Computed values

Crystal & Symmetry & System & Method & Remark & Calculated band gap [eV] & experiment \\
\hline
AlVO4 & Cmcm & - & HSE06 & - & 4.75 & - \\
rocksalt silver chloride & #225 & - & HSE06 & - & 2.39 & band gap 3.2 eV (rock-salt, 300 K, indirect) \\
orthorhombic VHf$_{3}$Si$_{2}$ & #65 & - & PBEsol & - & 0.00 & - \\
cubic CdBa$_{2}$SeO$_{6}$ & #225 & - & GW (G0W0 from r2SCAN) & - & 1.83 & - \\
tetragonal ZnPd$_{5}$Se & #123 & - & PBEsol & - & 0.00 & - \\
Mg2Cd3S5 & R3m & +1.5% biaxial strain in the (0001) plane & MN15 & - & 3.99 & - \\
hexagonal Sc$_{2}$TeS & #194 & (0001) plane strained biaxially by -1.2% & LDA & - & 0.00 & - \\
tetragonal AlPt$_{4}$ & #87 & - & r²SCAN & - & 0.00 & - \\
ZnP2Te & R3m & - & vdW-DF2 & doubtful: it relaxed to a cell whose proportions differ from the given one's by over 8% & 0.00 & - \\
triclinic As$_{4}$S$_{3}$O & #1 & - & LDA & - & 0.00 & - \\
orthorhombic ZnCa$_{3}$RbPAs$_{2}$ & #25 & - & PBEsol & - & 0.24 & - \\
Y2In3Ga3N8 & P3m1 & on the lattice of Sc2In3Ga3N8 & HSE06 & - & 1.84 & - \\
orthorhombic NiPdGeSi & #31 & - & HSE03+SOC & - & 0.00 & - \\
Ga4C3 & R-3m & +1.6% biaxial strain in the (0001) plane, other dimensions held & PBEsol & - & 0.25 & - \\
tetragonal CaTl$_{2}$F$_{4}$ & #139 & - & PBEsol & - & 3.78 & - \\
cubic calcium bromide (CaBr$_{2}$) & #225 & - & HSE06 & - & 5.05 & - \\